Ba3SrNb2O9 [P-3m1] (sheared by +4.5% between the [0001] and [11-20] axes) was studied in PBEsol (remark: doubtful), where its hole mass (harmonic mean over directions) equals 1.955 m_e.

RuCu2Pt2Pd4 [Imm2] was studied in LDA (remark: doubtful: the smearing may have much effect on the result), where its magnetic moment equals 0.15 μB/atom.